Simulation summary

Task: estimate the r2SCAN+D3(BJ)-ATM result for Ca$_4$PBiBrCl (P2/m).
Answer: effective mass of electrons 0.40 m_e

Q: What does mBJ give for BaNb$_2$O$_6$ (C2/m)?
A: The effective mass of electrons is 1.21 m_e.

Q: What does rVV10 give for rhombohedral Zn3ScAlS6 (R3m) (remark: doubtful: the gap is so narrow that the bands may be inverted)?
A: The effective mass of electrons is 0.75 m_e.

Q: What does PBEsol give for Be$_2$PAt (I-42d)?
A: The effective mass of electrons is 0.34 m_e.